Simulation summary

Task: estimate the GGA-PBEsol result for the band of the Si-O stretch of OH bonded to Hf and Si (one mode per cell) at the reacting site after the step O-SiMe3* + HfCl4 → O-HfCl3* + SiMe3Cl (earlier: SiMe3(NMe2) binds at O-H and loses NMe2 as HNMe2) on α-cristobalite SiO<sub>2</sub>(101) slab bearing 4.9 single silanols (≡Si-OH) per square nanometer of surface (1.6 nm² cell) (remark: not checked against measurements; the product may have lower forms; less sure, as it couples to atoms that were held; rough, from few k-points).
Answer: infrared intensity (per cell, summed over both in-plane directions) 440 km/mol